Relaxed structures from a DFT study of interstitial C in InAl3As4 (P-43m)

They can include metastable forms and reference structures, such as a clean host or a free molecule. Learned potentials proposed many of the starting structures, and made any amorphous part.

A periodic cell (Al36As48CIn12), relaxed in r2SCAN with forces of up to 0.10 eV/Å left:
97
Lattice="5.7807 11.5614 5.7807 5.7807 5.7807 -11.5614 -5.7807 11.5614 -5.7807" pbc="T T T"
Al 2.904 23.142 -14.428
Al 3.064 16.587 -14.156
As 4.265 13.057 -13.058
As 4.189 18.813 -13.111
As 4.272 24.674 -13.052
As 1.366 15.594 -12.842
In -0.048 17.388 -11.557
Al 2.826 20.227 -11.581
In 5.756 23.12 -11.576
In 5.755 11.564 -11.545
In 5.93 6.117 -11.363
Al 2.886 14.309 -11.428
As 4.232 10.071 -10.066
As -1.486 15.797 -10.074
As 7.267 18.847 -10.071
As 4.243 21.6 -10.092
As 7.271 24.6 -10.05
As 1.468 12.984 -9.954
As 7.278 13.065 -10.039
As 4.258 15.817 -10.033
As 1.493 18.839 -10.046
Al 5.896 8.645 -8.944
Al 2.915 5.787 -8.668
Al 8.677 17.343 -8.653
Al 5.74 20.227 -8.687
Al 2.857 23.097 -8.691
Al 8.66 23.103 -8.664
Al 5.73 25.951 -8.682
Al 2.875 11.505 -8.611
Al -2.899 11.583 -8.636
Al -0.038 14.429 -8.622
Al 5.788 14.446 -8.645
Al 2.862 17.324 -8.65
As 4.362 7.332 -7.401
As 7.264 10.03 -7.351
As 4.261 13.065 -7.278
As 1.473 15.839 -7.255
As 7.284 15.853 -7.265
As 4.243 18.852 -7.285
As 10.061 18.87 -7.272
As 1.48 21.616 -7.282
As 7.238 21.619 -7.299
As 4.215 24.602 -7.298
As 1.461 10.042 -7.242
As -1.629 13.149 -7.229
Al 2.952 8.669 -5.837
In -0.1 11.591 -5.77
In 5.813 11.564 -5.81
Al 2.865 14.437 -5.772
Al 8.728 14.525 -5.755
In 5.763 17.359 -5.773
Al 2.869 20.241 -5.765
Al 8.644 20.253 -5.798
In 5.746 23.128 -5.774
Al -3.185 14.555 -5.717
In -0.012 17.38 -5.743
C -4.502 13.585 -4.52
As 1.633 7.21 -4.34
As -1.309 9.77 -4.282
As 4.295 10.064 -4.297
As 1.464 13.053 -4.274
As 7.314 13.094 -4.299
As 4.26 15.83 -4.286
As -1.566 15.869 -4.303
As 10.162 15.939 -4.277
As 7.288 18.85 -4.275
As 4.248 21.628 -4.26
As 1.491 18.894 -4.224
As -2.903 12.686 -3.944
Al 2.945 5.742 -2.913
Al 0.161 8.488 -2.866
Al 5.767 8.669 -2.887
Al 2.881 11.546 -2.915
Al 5.78 14.449 -2.91
Al -0.066 14.45 -2.935
Al 2.868 17.326 -2.9
Al 5.775 20.234 -2.899
Al 0.025 20.313 -2.8
As 1.436 4.356 -1.592
As 4.267 7.287 -1.507
As 1.536 10.019 -1.502
As 4.255 13.068 -1.536
As 1.455 15.825 -1.538
As 7.287 15.838 -1.526
As 4.257 18.837 -1.537
As 1.502 21.736 -1.363
Al 2.911 8.659 0.039
In 0.002 11.496 -0.001
In 5.763 11.582 -0.006
Al 8.639 14.442 -0.001
Al 2.858 14.454 -0.041
In 5.78 17.347 -0.023
Al 2.88 20.185 -0.001
As 4.292 10.07 1.528
As 7.261 13.07 1.516
As 4.24 15.845 1.461
Al 5.737 14.475 2.86

A periodic cell (Al36As48CIn12, charge -2), relaxed in r2SCAN:
97
Lattice="5.7807 11.5614 5.7807 5.7807 5.7807 -11.5614 -5.7807 11.5614 -5.7807" pbc="T T T"
Al 0.032 14.462 -14.488
Al 2.906 23.108 -14.415
As 1.561 15.806 -13.124
As 4.267 24.655 -13.059
As 4.286 18.868 -13.049
In -0.004 17.262 -11.659
Al -2.861 14.459 -11.551
In -0.011 11.613 -11.542
In 5.794 11.601 -11.535
Al 2.916 14.463 -11.548
Al 2.87 20.232 -11.509
In 5.704 23.1 -11.516
As 4.283 10.06 -10.063
As -1.487 15.837 -10.057
As 4.321 15.837 -10.053
As 1.505 18.696 -10.137
As 1.549 13.081 -10.034
As 4.206 21.625 -9.966
Al 5.79 8.678 -8.661
Al -2.857 11.591 -8.66
Al 5.801 14.432 -8.653
Al 0.026 14.46 -8.66
Al 2.905 17.312 -8.667
Al 5.765 20.225 -8.683
Al 8.661 23.121 -8.666
Al 2.929 11.571 -8.647
Al 2.835 23.011 -8.349
As 1.446 10.068 -7.37
As 4.261 7.254 -7.345
As 7.277 10.055 -7.25
As -1.476 13.085 -7.259
As 1.53 15.818 -7.259
As 7.288 15.883 -7.326
As 10.035 18.846 -7.299
As 4.191 18.92 -7.305
As 7.259 21.634 -7.275
As 4.328 24.708 -7.298
As 4.34 13.032 -7.236
C 2.044 22.029 -6.836
Al 2.753 8.603 -5.934
Al 2.824 20.545 -5.9
In -5.759 11.589 -5.795
In 0.063 11.584 -5.755
Al 2.927 14.423 -5.763
Al -2.864 14.472 -5.764
Al 8.645 14.492 -5.782
In 0.03 17.362 -5.78
In 5.722 17.383 -5.838
Al 8.656 20.239 -5.788
In 5.832 11.512 -5.609
As 4.066 9.932 -4.471
As 1.538 18.951 -4.364
As 1.475 7.247 -4.304
As -1.478 10.062 -4.291
As -4.247 13.084 -4.268
As -1.47 15.847 -4.26
As 4.291 15.843 -4.275
As 10.085 15.852 -4.309
As 7.27 18.841 -4.296
As 4.296 21.649 -4.258
As 1.586 13.038 -4.21
As 7.391 13.087 -4.218
Al 5.504 8.34 -3.187
Al 2.855 17.378 -2.959
Al -0.029 2.904 -2.874
Al 2.816 5.696 -2.905
Al 0.021 8.664 -2.9
Al 3.038 11.491 -2.853
Al -2.85 11.574 -2.892
Al 0.035 14.441 -2.88
Al 5.796 14.415 -2.894
Al 8.662 17.312 -2.928
Al 0.003 20.224 -2.917
Al 5.751 20.238 -2.935
As 6.376 10.337 -2.486
As 1.456 4.249 -1.466
As 4.173 7.155 -1.526
As -1.506 7.297 -1.51
As 1.536 10.041 -1.509
As 7.289 15.829 -1.507
As 1.48 15.889 -1.51
As 4.25 18.853 -1.544
As 1.512 21.63 -1.522
As 4.371 13.035 -1.417
Al 2.91 14.464 -0.05
Al 2.94 8.67 -0.019
In 6.123 11.467 -0.011
In 0.04 11.564 -0.005
In 5.741 17.32 -0.033
Al 2.893 20.24 -0.017
As 4.371 10.079 1.426
As 1.556 7.296 1.524
As 1.529 13.093 1.49
As 4.252 15.841 1.503
As 1.513 18.836 1.479
As 7.325 13.155 1.587
Al 2.928 11.551 2.82

A periodic cell (Al36As48CIn12, charge -1, atomic moments summing to 0.5 μB), relaxed in r2SCAN with forces of up to 0.17 eV/Å left:
97
Lattice="5.7807 11.5614 5.7807 5.7807 5.7807 -11.5614 -5.7807 11.5614 -5.7807" pbc="T T T"
As 1.503 18.862 -15.838
Al -0.004 14.451 -14.44
Al 2.857 17.371 -14.402
As 1.477 15.856 -13.043
As 4.231 18.858 -13.039
In 0.013 11.589 -11.598
Al -2.89 14.452 -11.558
Al 2.89 14.47 -11.567
In -0.004 17.38 -11.547
Al 2.91 20.275 -11.534
As 4.283 10.059 -10.08
As 1.51 13.089 -10.063
As 4.292 15.846 -10.067
As -1.514 15.858 -10.061
As 4.331 21.662 -10.071
As 1.522 18.875 -10.039
Al 2.874 5.816 -8.681
Al 5.781 8.685 -8.677
Al 2.954 11.61 -8.708
Al -0.012 14.459 -8.676
Al 5.818 14.48 -8.681
Al 2.906 17.344 -8.675
Al 5.797 20.246 -8.679
Al 2.918 23.111 -8.667
Al -0.031 8.877 -8.562
As 4.269 7.31 -7.29
As 7.29 10.063 -7.284
As 1.613 10.179 -7.29
As -1.511 13.061 -7.298
As 4.318 13.088 -7.332
As 1.503 15.842 -7.301
As 7.306 15.85 -7.274
As 4.285 18.861 -7.302
As 1.517 21.618 -7.28
As 7.301 21.637 -7.303
As 4.26 24.643 -7.284
As 10.019 18.838 -7.239
Al -2.674 8.836 -5.891
Al 2.884 8.702 -5.799
In 0.007 11.556 -5.777
In 5.783 11.574 -5.787
Al 2.893 14.411 -5.84
Al -2.889 14.455 -5.794
Al 8.696 14.454 -5.777
In 11.552 17.332 -5.77
In 0.006 17.36 -5.79
In 5.805 17.384 -5.77
Al 2.914 20.235 -5.778
Al 8.621 20.231 -5.747
As 4.317 15.749 -4.388
As 1.467 7.305 -4.318
As 4.282 10.06 -4.279
As 1.514 13.082 -4.284
As 7.314 13.052 -4.277
As -1.502 15.838 -4.291
As 10.045 15.852 -4.256
As 1.544 18.826 -4.273
As 4.276 21.676 -4.331
As -1.495 10.153 -4.185
As 7.205 18.915 -4.185
Al 2.821 17.097 -3.027
Al 2.858 5.797 -2.916
Al -0.008 8.698 -2.891
Al 5.786 8.685 -2.881
Al 2.893 11.568 -2.901
Al -0.052 14.396 -2.899
Al 5.797 14.434 -2.909
Al -2.869 17.341 -2.883
Al 0.034 20.22 -2.88
Al 2.875 23.121 -2.912
Al -0.031 2.863 -2.833
As 1.495 4.288 -1.505
As -1.511 7.306 -1.517
As 4.263 7.289 -1.528
As 1.52 10.061 -1.505
As 4.281 13.071 -1.517
As 1.424 15.734 -1.52
As 7.324 15.816 -1.538
As -1.484 18.849 -1.504
As 1.49 21.644 -1.513
C 4.492 19.995 -1.423
As 3.791 18.207 -1.179
In -0.001 5.806 -0.007
Al 2.912 8.683 0
In 0.006 11.578 -0.012
In 5.801 11.578 0
Al 2.889 14.44 -0.001
In 5.808 17.198 0.044
In 0.116 17.413 0.008
As 1.535 7.295 1.507
As 4.312 10.05 1.503
As 1.522 13.053 1.515
As 7.273 13.101 1.523
As 1.573 18.998 1.482
As 4.255 15.774 1.578
Al 2.87 17.389 2.849
Al 2.915 11.547 2.896

A periodic cell (Al36As48CIn12, charge +1, atomic moments summing to 0.5 μB), relaxed in r2SCAN:
97
Lattice="5.7807 11.5614 5.7807 5.7807 5.7807 -11.5614 -5.7807 11.5614 -5.7807" pbc="T T T"
Al 2.884 11.568 -14.447
Al -0.01 14.471 -14.443
As 1.797 21.51 -13.192
As 1.51 15.857 -13.068
As 4.255 13.061 -13.034
In 0.019 17.38 -11.576
Al 2.894 14.476 -11.548
Al 3.034 20.167 -11.518
In 5.802 5.953 -11.392
As 4.005 10.21 -10.193
As 1.443 13.145 -10.075
As 4.316 15.841 -10.067
As -1.525 15.883 -10.083
As 1.538 18.858 -10.068
As 4.309 21.645 -10.055
As 7.292 24.657 -10.035
Al 4.965 8.675 -8.672
C 6.845 8.675 -8.661
Al 2.754 11.65 -8.658
Al 5.806 14.448 -8.677
Al -0.02 14.522 -8.684
Al 2.918 17.332 -8.685
Al 0.026 20.241 -8.685
Al 5.774 20.226 -8.688
Al 2.881 23.123 -8.692
Al -2.898 11.586 -8.645
As 1.459 10.08 -7.269
As 4.287 13.045 -7.326
As -1.48 13.097 -7.312
As 1.54 15.84 -7.299
As 7.292 15.84 -7.284
As 4.264 18.862 -7.3
As 1.509 21.632 -7.288
As 7.215 21.655 -7.326
As 4.24 24.656 -7.305
As 3.981 7.143 -7.158
As 10.053 18.881 -7.244
In 5.819 11.427 -5.949
Al 8.533 20.229 -5.851
Al -2.895 8.699 -5.758
In -0.01 11.603 -5.763
Al 2.917 14.436 -5.796
Al -2.754 14.547 -5.821
Al 8.681 14.462 -5.782
In 5.755 17.337 -5.808
In 0.105 17.415 -5.804
Al 2.903 20.256 -5.78
In 5.741 23.159 -5.784
Al 2.759 8.688 -5.701
As 7.27 12.993 -4.371
As -1.46 10.042 -4.273
As 4.303 10.033 -4.328
As 1.545 13.063 -4.279
As 4.273 15.83 -4.292
As -1.363 15.881 -4.31
As 10.047 15.871 -4.257
As 7.232 18.846 -4.279
As 4.26 21.649 -4.265
As 1.447 7.261 -4.22
As 1.543 18.909 -4.232
As -3.978 13.197 -4.143
Al -2.722 17.403 -2.957
Al -0.002 2.901 -2.871
Al 2.895 5.793 -2.873
Al 2.918 11.531 -2.916
Al 5.746 14.371 -2.95
Al 0.076 14.461 -2.885
Al 8.516 17.247 -2.906
Al 2.913 17.349 -2.89
Al 5.75 20.25 -2.885
Al -0.015 8.652 -2.841
Al -2.751 11.506 -2.809
Al 0.044 20.312 -2.84
As 1.512 4.281 -1.484
As 4.307 7.298 -1.518
As 1.551 10.025 -1.516
As -1.381 13.044 -1.482
As 4.258 13.043 -1.517
As 7.186 15.755 -1.509
As 1.548 15.852 -1.488
As -1.451 18.898 -1.491
As 4.257 18.873 -1.494
As 1.493 21.733 -1.393
In 0.026 5.793 0.022
Al 2.935 8.667 0.005
In 0.106 11.535 0.028
In 5.793 11.58 0.001
Al 2.912 14.444 0.012
Al 8.649 14.46 0.003
In 5.751 17.339 -0.004
In 0.038 17.363 0.002
As 1.548 7.282 1.516
As 4.306 10.068 1.512
As 1.554 13.069 1.545
As 7.284 13.083 1.526
As 4.273 15.841 1.523
Al 2.929 11.551 2.92

A periodic cell (Al18As24CIn6, charge +2), relaxed in r2SCAN with forces of up to 0.38 eV/Å left:
49
Lattice="-5.7807 -5.7807 5.7807 -5.7807 5.7807 5.7807 -5.7807 0 -11.5614" pbc="T T T"
Al -8.595 -0.002 -8.669
As -7.25 1.564 -7.333
In -5.79 0.012 -5.87
Al -8.695 2.91 -5.855
Al -8.669 -2.918 -5.829
In -11.516 -0.051 -5.802
As -7.259 -1.517 -4.36
As -10.042 -4.277 -4.311
As -10.047 1.535 -4.334
Al -8.532 0.1 -3.042
Al -5.882 2.743 -3.028
Al -5.863 -2.89 -2.893
Al -11.512 -2.846 -2.949
Al -2.877 0.098 -2.893
Al -11.59 2.845 -2.93
C -7.192 1.391 -2.21
As -4.194 -1.573 -1.618
As -9.954 -1.421 -1.613
As -10.068 4.27 -1.591
As -7.305 -4.301 -1.517
As -13.079 1.473 -1.539
As -7.284 1.523 -0.446
Al -8.689 -2.866 -0.086
In -11.563 -0.06 -0.093
In -17.316 -0.013 -0.022
In -5.395 -0.371 0.259
Al -9.058 3.241 0.325
As -10.038 -4.293 1.414
As -13.092 -1.522 1.45
As -7.335 -1.544 1.512
As -10.15 1.437 1.539
As -4.219 1.543 1.522
As -7.264 4.34 1.541
Al -14.434 0.009 2.835
Al -5.75 -2.921 2.884
Al -8.716 -0.046 2.926
Al -5.81 2.859 2.903
As -10.156 -1.622 4.21
As -4.234 -1.513 4.224
As -7.262 -4.257 4.28
As -7.273 1.433 4.255
Al -8.662 -2.867 5.733
In -11.538 -0.013 5.716
Al -8.618 2.837 5.743
As -7.287 -1.501 7.247
As -10.06 1.5 7.228
As -7.277 4.264 7.24
Al -8.679 -0.003 8.615
As -10.075 -1.501 9.991

A periodic cell (Al18As24CIn6, charge +2), relaxed in r2SCAN with forces of up to 0.29 eV/Å left:
49
Lattice="-5.7807 -5.7807 5.7807 -5.7807 5.7807 5.7807 -5.7807 0 -11.5614" pbc="T T T"
As -7.263 -1.466 -10.054
As -7.274 1.517 -7.332
As -9.95 -1.483 -7.233
Al -8.569 -2.911 -5.76
In -11.569 -0.033 -5.772
In -5.739 0.032 -5.846
Al -8.67 2.881 -5.842
In -11.502 5.736 -5.799
As -10.024 -4.282 -4.325
As -7.245 -1.444 -4.313
As -10.069 1.523 -4.339
Al -5.781 -2.857 -2.969
Al -8.685 0.031 -2.972
Al -2.901 0.03 -2.978
Al -11.545 -2.924 -2.947
Al -14.397 -0.029 -2.927
Al -11.535 2.895 -2.92
As -10.067 -1.478 -1.618
As -4.244 -1.522 -1.568
As -13.042 1.503 -1.555
As -7.292 1.505 -1.569
As -10.035 4.282 -1.549
Al -8.62 -2.848 -0.206
In -11.579 -0.058 -0.066
In -5.868 -0.101 -0.118
Al -8.653 2.903 -0.07
C -7.374 -1.624 0.742
As -9.979 -4.21 1.395
As -10.103 1.536 1.394
As -13.072 -1.534 1.454
As -4.363 1.411 1.459
As -7.303 4.251 1.478
As -7.221 -1.415 2.486
Al -11.548 -2.919 2.79
Al -14.444 -0.026 2.825
Al -5.774 2.892 2.839
Al -2.87 0.024 2.862
Al -5.428 -3.179 3.164
Al -8.996 0.369 3.168
As -13.025 1.482 4.162
As -7.305 -4.297 4.262
As -10.079 -1.538 4.26
As -7.256 1.582 4.331
Al -8.705 -2.933 5.802
In -11.632 0.013 5.772
Al -8.652 2.98 5.805
As -7.289 -1.556 7.249
As -9.998 1.456 7.214
As -10.039 -1.517 9.982

A periodic cell (Al18As24CIn6, charge +2), relaxed in r2SCAN with forces of up to 0.23 eV/Å left:
49
Lattice="-5.7807 -5.7807 5.7807 -5.7807 5.7807 5.7807 -5.7807 0 -11.5614" pbc="T T T"
As -7.305 1.581 -7.302
As -10.164 4.165 -7.172
Al -8.753 -2.877 -5.837
In -5.798 0.067 -5.795
Al -8.672 2.848 -5.676
As -12.899 -1.65 -4.401
As -7.341 -1.479 -4.373
As -10.016 -4.344 -4.325
As -10.112 1.472 -4.278
Al -5.843 -2.817 -2.955
Al -11.604 2.919 -2.971
Al -11.449 -2.97 -2.911
Al -8.678 0.011 -2.921
Al -2.893 0.051 -2.922
Al -13.883 -0.844 -2.364
As -4.362 -1.413 -1.576
As -13.178 1.466 -1.632
As -7.336 1.576 -1.561
As -7.337 -4.179 -1.532
As -10.073 -1.47 -1.538
As -10.128 4.299 -1.534
In -5.842 0.088 -0.058
Al -8.725 -2.835 0.003
In -11.517 0.041 0.021
Al -8.676 2.975 -0.044
As -7.361 -1.391 1.447
As -10.079 -4.223 1.51
As -13.052 -1.463 1.497
As -1.594 -1.478 1.466
As -4.307 1.539 1.47
As -10.063 1.608 1.487
As -7.258 4.374 1.471
Al -5.779 -2.782 2.66
Al -11.558 -2.826 2.911
Al -14.448 -0.015 2.902
Al -8.719 0.071 2.891
Al -2.912 0.067 2.87
Al -5.858 2.883 2.851
As -7.243 -4.193 4.148
As -4.31 -1.489 4.178
As -10.082 -1.391 4.326
As -7.421 1.598 4.324
Al -8.698 -2.898 5.708
In -5.801 0.065 5.668
In -5.87 -5.714 5.755
In -11.577 0.205 5.783
Al -8.911 2.999 5.797
C -10.358 1.995 7.024
As -9.387 0.782 7.876

A periodic cell (Al18As24CIn6), relaxed in r2SCAN with forces of up to 0.27 eV/Å left:
49
Lattice="-5.7807 -5.7807 5.7807 -5.7807 5.7807 5.7807 -5.7807 0 -11.5614" pbc="T T T"
Al -8.66 -0.016 -8.652
As -10.032 -1.537 -7.272
As -7.235 1.481 -7.306
Al -8.558 3.032 -5.889
Al -8.576 -2.876 -5.806
In -5.743 -0.019 -5.78
In -11.535 -5.722 -5.704
In -11.528 -0.053 -5.731
As -9.986 1.575 -4.398
As -9.923 -4.292 -4.288
As -7.245 -1.513 -4.263
As -13.038 -1.535 -4.199
Al -8.666 0.016 -2.952
Al -11.476 2.919 -2.965
Al -11.498 -2.943 -2.905
Al -2.891 -0.036 -2.878
Al -5.776 2.811 -2.853
Al -14.277 -0.029 -2.615
As -10.035 4.298 -1.567
As -7.214 -4.307 -1.45
As -10.019 -1.516 -1.539
As -4.265 -1.534 -1.483
As -7.306 1.448 -1.5
As -12.887 1.598 -1.482
C -15.014 -1.327 -1.294
Al -8.752 2.841 -0.079
Al -8.642 -2.904 -0.012
In -11.519 -0.038 0.011
In -5.792 -0.048 0.016
As -7.417 4.189 1.429
As -10.026 -4.289 1.508
As -7.278 -1.556 1.54
As -12.983 -1.539 1.549
As -10.039 1.465 1.523
As -4.333 1.469 1.574
Al -6.176 2.563 2.836
Al -5.762 -2.947 2.926
Al -8.754 -0.131 2.913
Al -14.342 -0.02 2.911
Al -11.538 2.859 2.909
As -5.081 4.552 3.578
As -7.319 -4.275 4.331
As -10.107 -1.592 4.337
As -7.458 1.288 4.394
Al -8.713 2.852 5.83
Al -8.706 -2.891 5.876
In -11.521 -0.046 5.899
As -7.265 4.262 7.262
As -9.968 1.438 7.415

A periodic cell (Al18As24CIn6), relaxed in r2SCAN with forces of up to 0.16 eV/Å left:
49
Lattice="-5.7807 -5.7807 5.7807 -5.7807 5.7807 5.7807 -5.7807 0 -11.5614" pbc="T T T"
As -7.165 -1.382 -10.148
As -7.245 1.502 -7.306
Al -8.446 -3.058 -6.257
In -11.474 -0.043 -5.795
Al -8.608 2.895 -5.8
In -5.85 -0.047 -5.746
C -7.958 -3.235 -4.416
As -10.016 1.534 -4.319
As -4.326 1.441 -4.207
As -9.756 -4.146 -4.032
As -7.426 -1.29 -4.031
Al -11.532 2.915 -3.021
Al -5.809 2.869 -2.85
Al -11.519 -2.851 -2.843
Al -2.926 -0.093 -2.816
Al -8.802 0.155 -2.69
As -12.9 1.294 -1.812
As -4.368 -1.664 -1.597
As -15.766 -1.522 -1.545
As -10.065 -1.514 -1.404
As -7.288 1.547 -1.382
As -10.145 4.159 -1.413
As -7.35 -4.404 -1.314
In -5.725 -0.095 -0.048
In -17.085 0.159 -0.021
Al -8.707 -2.934 0.096
In -11.589 0 0.056
Al -8.692 2.877 0.118
As -7.296 -1.498 1.519
As -4.266 1.483 1.469
As -13.091 -1.51 1.56
As -10.12 1.492 1.569
As -7.264 4.265 1.559
Al -12.077 2.57 2.64
Al -5.771 -2.913 2.838
Al -2.833 0.024 2.825
Al -8.679 -0.005 2.921
Al -5.763 2.851 2.895
Al -14.466 -0.136 3.094
As -7.227 -4.322 4.249
As -4.202 -1.531 4.192
As -10.033 -1.547 4.281
As -7.236 1.465 4.293
Al -8.629 -2.965 5.732
Al -8.623 2.958 5.714
In -11.483 -0.054 5.844
As -7.211 -1.6 7.194
As -9.976 1.526 7.256
Al -8.644 -0.115 8.506

A periodic cell (Al18As24CIn6), relaxed in r2SCAN with forces of up to 0.20 eV/Å left:
49
Lattice="-5.7807 -5.7807 5.7807 -5.7807 5.7807 5.7807 -5.7807 0 -11.5614" pbc="T T T"
As -7.248 -1.333 -9.953
As -7.308 1.577 -7.286
In -11.544 -5.713 -5.789
Al -8.692 -2.815 -5.781
In -5.799 0.02 -5.823
Al -8.687 2.977 -5.814
As -10.046 -4.221 -4.283
As -7.264 -1.484 -4.276
As -10.063 1.594 -4.275
Al -11.596 -2.849 -2.94
Al -8.713 -0.017 -2.917
Al -2.896 0.029 -2.924
Al -5.893 2.795 -2.947
Al -11.554 2.986 -2.864
As -10.101 -1.498 -1.537
As -4.19 -1.502 -1.504
As -15.789 -1.385 -1.526
As -7.347 1.452 -1.516
As -13.074 1.592 -1.519
As -10.013 4.299 -1.489
Al -8.69 -2.968 -0.126
In -11.597 0.035 -0.039
In -5.734 0.009 -0.036
Al -8.635 2.898 0.023
As -7.22 -1.666 1.309
As -10.072 -4.272 1.453
As -13.081 -1.486 1.477
As -10.038 1.476 1.497
As -7.256 4.295 1.529
As -4.378 1.561 1.573
Al -8.826 -0.425 2.553
Al -5.782 -2.887 2.902
Al -14.447 0.014 2.858
Al -2.938 0.097 2.921
Al -11.518 2.894 2.908
Al -5.842 2.962 3.086
As -10.216 -1.653 4.207
As -13.024 1.458 4.228
As -7.322 -4.245 4.283
As -4.339 -1.41 4.283
As -8.133 0.761 4.481
C -6.989 2.238 4.533
Al -8.754 -2.885 5.777
In -11.473 0.03 5.8
In -5.806 0.175 5.762
Al -8.375 3.029 5.772
As -7.326 -1.436 7.23
As -9.99 1.649 7.259
Al -8.671 0.106 8.632

A periodic cell (Al36As48CIn12, charge -2), relaxed in r2SCAN:
97
Lattice="5.7807 11.5614 5.7807 5.7807 5.7807 -11.5614 -5.7807 11.5614 -5.7807" pbc="T T T"
As 4.258 13.059 -13.074
As 1.507 15.823 -13.066
As 4.251 18.84 -13.074
In 5.78 11.563 -11.556
In 0.008 17.34 -11.551
Al 2.884 20.23 -11.551
In -0.033 11.566 -11.48
Al -2.851 14.404 -11.544
Al 2.891 14.446 -11.546
In 5.773 17.37 -11.542
As 4.272 10.045 -10.053
As 4.306 21.62 -10.091
As 1.51 13.099 -10.015
As -1.485 15.826 -10.037
As 4.269 15.845 -10.05
As 1.504 18.847 -10.039
As 7.225 18.848 -9.955
Al 5.791 8.665 -8.665
Al 2.877 11.542 -8.666
Al 5.786 14.448 -8.678
Al 2.928 23.12 -8.713
Al 8.651 23.088 -8.66
Al 5.791 25.999 -8.689
Al 0.028 14.491 -8.595
Al 2.886 17.336 -8.629
Al 8.622 17.342 -8.631
Al 5.703 20.244 -8.592
As 1.499 21.683 -7.369
As 4.269 7.274 -7.294
As 1.462 10.026 -7.324
As 7.289 10.064 -7.287
As -1.505 13.069 -7.28
As 4.266 13.062 -7.306
As 7.247 15.839 -7.256
As 10.036 18.835 -7.252
As 4.307 24.614 -7.298
As 1.485 15.916 -7.177
As 4.148 18.889 -7.201
As 7.257 21.626 -7.241
Al 8.744 14.462 -5.856
Al 2.874 8.678 -5.805
In -0.009 11.535 -5.786
In -5.704 11.569 -5.812
In 5.798 11.592 -5.784
Al 2.883 14.425 -5.781
Al -2.822 14.493 -5.751
In 5.703 17.363 -5.758
Al 8.647 20.215 -5.762
In 0.104 17.646 -5.675
Al 2.543 20.166 -5.693
In 0.145 5.686 -5.63
C 0.976 19.404 -4.801
As -1.549 10.026 -4.318
As 4.266 10.075 -4.313
As 1.496 13.043 -4.28
As -4.239 13.099 -4.267
As 7.384 13.068 -4.328
As 4.381 15.666 -4.282
As 10.097 15.846 -4.305
As -1.399 15.915 -4.295
As 7.267 18.822 -4.257
As 4.199 21.564 -4.318
As 1.563 7.313 -4.213
As 2.384 19.024 -3.382
Al 0.079 20.166 -3.236
Al 2.915 5.776 -2.861
Al -0.03 8.68 -2.903
Al 5.761 8.701 -2.9
Al -2.891 11.54 -2.901
Al 2.888 11.555 -2.889
Al -0.004 14.427 -2.892
Al 5.871 14.357 -2.883
Al -2.853 17.334 -2.893
Al 8.681 17.306 -2.904
Al 5.684 20.159 -2.892
Al 2.9 23.083 -2.875
Al 0.012 2.838 -2.85
Al 3.131 16.978 -2.65
As -1.425 18.885 -1.629
As 1.459 21.565 -1.577
As 1.515 4.265 -1.485
As 4.246 7.314 -1.534
As 1.469 10.071 -1.512
As 4.281 13.054 -1.496
As 7.336 15.786 -1.487
As 1.501 15.665 -1.398
As 4.45 18.702 -1.327
In 0.025 17.362 -0.074
Al 2.882 20.157 -0.093
Al 2.88 8.698 -0.017
In 5.774 11.526 -0.001
Al 2.894 14.355 0.097
As 1.518 7.282 1.504
As 4.186 10.121 1.503
As 7.294 13.039 1.513
As 1.515 18.826 1.493
As 4.289 15.786 1.56

A periodic cell (Al18As24CIn6, charge -2), relaxed in r2SCAN with forces of up to 0.11 eV/Å left:
49
Lattice="-5.7807 -5.7807 5.7807 -5.7807 5.7807 5.7807 -5.7807 0 -11.5614" pbc="T T T"
Al -8.71 0.004 -8.63
As -9.984 -1.587 -7.242
As -7.322 1.514 -7.222
In -5.755 -0.115 -5.827
Al -8.554 -3.087 -5.703
In -11.477 -0.077 -5.729
Al -8.668 2.952 -5.712
As -10.322 -4.273 -4.389
C -7.284 -3.32 -4.237
As -7.432 -1.316 -4.242
As -10.082 1.554 -4.24
Al -11.633 -2.915 -2.877
Al -2.976 0.004 -2.897
Al -8.76 0.068 -2.787
Al -11.57 2.913 -2.824
As -4.336 -1.585 -1.581
As -13.06 1.399 -1.604
As -9.98 4.321 -1.588
As -10.055 -1.577 -1.5
As -7.301 1.545 -1.465
As -7.191 -4.279 -1.231
In -5.803 -0.062 -0.047
In -11.535 -0.013 -0.006
Al -8.749 2.903 -0.007
Al -8.681 -2.903 0.084
As -10.154 -4.254 1.51
As -1.593 -1.553 1.537
As -9.915 1.375 1.516
As -4.314 1.464 1.492
As -7.245 -1.544 1.56
As -13.15 -1.33 1.58
As -7.355 4.208 1.586
Al -14.003 0.956 2.438
Al -11.61 2.648 2.795
Al -5.751 -2.932 2.932
Al -11.64 -2.824 2.881
Al -8.589 -0.05 2.946
Al -5.818 2.823 2.921
As -7.322 -4.328 4.251
As -10.06 -1.536 4.288
As -4.29 4.234 4.259
As -7.256 1.442 4.369
In -5.894 5.65 5.75
Al -8.688 -2.951 5.769
Al -8.729 2.852 5.779
In -11.57 -0.145 5.9
As -7.323 -1.55 7.26
As -10.078 1.448 7.302
Al -8.679 -0.048 8.624
